DFT results

Crystal; Symmetry; Case; Method; Result
ditantalum pentoxide (Ta₂O₅); Cmmm; (110) surface, film 11.1 angstroms in thickness; DFT-PBE; E_vac − E_VBM 6.5 eV
La₂TiMoN₄; P6̄m2; neutral Ti antisite on the Mo site (TiMo), 32-atom supercell; DFT-PBEsol; D(E) averaged from about 0.4 eV below to about 0.4 eV above EF 0.236 states/eV per atom
diiron trioxide (Fe₂O₃); R3̄c; (0001) surface, film 8.9 angstroms in thickness; WC; "D(E) averaged from about 0.2 eV below to about 0.2 eV above EF 1.006 states/eV per atom; spin polarisation near the Fermi level -49.18 %; largest atomic spin magnetic moment 3.346 Bohr magnetons"
MoReS2Te2; Imm2; -; DFT (r2SCAN); D(E) averaged from about 0.4 eV below to about 0.4 eV above EF 0.408 states/eV per atom
epsilon-titanium(II) hydride; -; (101) surface, film 7.6 angstroms in thickness; DFT-PBEsol; "distance between the top and bottom atomic planes of the slab 6.634 angstrom; min. internuclear distance 1.854 angstrom"
ThAgPO; -; (100) film, about 8 Å thick (on the ordered crystal's own axes), with Hf for the outermost Th; r2SCAN+SOC; electron affinity (EA) 3.6 eV
Ge4Si3C; P3m1; (11-20) surface, 5.6 Å film; DFT-PBEsol; D(E) averaged from about 0.2 eV below to about 0.2 eV above EF 0.253 states/eV per atom
ordered LaB₂O₄Br₀.₅Cl₀.₅; P1; -; DFT-PBEsol; volume 14 Å³/atom
W₂MoSi₆; C222; (001) surface, film 19.8 angstroms in thickness; revPBE; workfunction 4.3 eV
Si₄Ge₃C; P4̄3m; neutral C antisite on the Si site (CSi), 64-atom supercell; DFT-PBEsol; maximum atomic displacement in the host lattice 0.362 angstrom
hexagonal Na3P; P63/mmc; (0001) surface, 8.8 Å film; HSE03; E_vac − E_VBM 2.9 eV
Fe2CoNiB2; Fmm2; (110) surface, 7.1 Å film; DFT (r2SCAN); magnetic moment 1.1 Bohr magnetons per atom